First-principles data

When SnAgCa [No. 187] is calculated with PBEsol, from the Fermi surface, the directionally averaged Drude plasma energy is 3.10 eV.

We ran Meep, on r2SCAN on DyCu3Mn4O12 [Im-3] and found that its ER of the wire-grid polarizer (WGP) at 193 nm is 16.5 dB and its WGP transmission T (λ = 193 nm) is 31 %.

When rhombohedral praseodymium aluminate (temperature: 300) is calculated with HSE06, the HSE06 BTE lattice thermal conductivity κL in the best-conducting direction at 300 K is 9.93 W m-1 K-1, the mean lattice contribution to the thermal conductivity at 300 K with all elements monoisotopic (Boltzmann equation, HSE06) is 7.88 W m-1 K-1, the four-phonon scattering fraction for heat-carrying phonons at 300 K (BTE, HSE06) is 11.2 %, the phonon MFP at 50% of cumulative κL at 300 K from the HSE06 Boltzmann transport equation is 4.3 nm, the aa component of the lattice thermal conductivity tensor at 300 K (phonon Boltzmann equation, DFT-HSE06) is 6.85 W m-1 K-1 and the phononic thermal conductivity κph parallel to the crystallographic b axis at 300 K from the BTE at the HSE06 level is 6.85 W m-1 K-1.

When argyrodite Cu8SiS6(100) is calculated with r²SCAN, the surface energy σ is 0.3 J m-2.

We ran HSE06 on CdCu2SiSe3S [No. 8] and found that its calculated minimum direct energy gap is 1.69 eV, its density ρ is 5.10 g/cm3 and its decomposition energy ΔEd (compound minus competing phases) is 6 meV per atom.

We ran r2SCAN+rVV10, with independent particles on In2CuMg [No. 63] and found that its extinction coefficient k of the film at 365 nm is 3.84 and its Re(ñ) of the film at 365 nm is 1.07.

We ran r²SCAN on Ga2Co5Fe [No. 139] and found that its shear modulus is 92 GPa and its Young's modulus is 235 GPa.

We ran Meep, on r2SCAN+U with the gap of HSE06 on Sn2MnO6 [No. 60] (gap: HSE06, wavelength: 193, period: 100, width: 30, height: 150) and found that its ER of the wire-grid polarizer (WGP) at 193 nm is 28.6 dB and its WGP transmission T (λ = 193 nm) is 29 %.

When PtHo [No. 62] is calculated with r²SCAN, the room-temperature resistivity is 20 uOhm cm.

When IrBi6O12(11-20) [No. 148] is calculated with r²SCAN, the IP is 4.6 eV.

When La2Ba2O5 [No. 62] is calculated with r²SCAN, the highest principal lattice thermal conductivity (LTC) at 300 K from an r2SCAN phonon BTE calculation is 1.23 W m-1 K-1.

When Sc6Se5 [No. 12] is calculated with r²SCAN, the density ρ is 4.72 g/cm3, the decomposition energy ΔEd (compound minus competing phases) is 58 meV per atom, the cohesive energy per atom is 4.95 eV atom⁻¹ and the density of states at the Fermi level is 0.57 per eV per atom.

We ran r2SCAN+rVV10 on Al6C3N2 [No. 166] and found that its shear modulus is 126 GPa and its Young's modulus is 308 GPa.

When Ga3Cu2Ca [No. 191] is calculated with r²SCAN, the density ρ is 6.30 g/cm3, the decomposition energy ΔEd (compound minus competing phases) is 18 meV per atom, the cohesive energy per atom is 3.41 eV atom⁻¹ and the density of states at the Fermi level is 0.24 per eV per atom.

We ran r2SCAN+U on BiCrO3 [Pnma] and found that its Λ50 (r2SCAN+U phonon BTE, 300 K) is 1.9 nm and its Γ_4ph/Γ_total of heat-carrying phonons at 300 K (r2SCAN+U, BTE) is 34.5 %.

When calcium orthogermanate(10-3) [No. 14] is calculated with r²SCAN, the surface energy σ is 0.9 J m-2.